DFT results

LiH2N [Cm] by hybrid DFT (HSE06) => mean bond length between the Li site and its 14 nearest neighbours 2.454 Å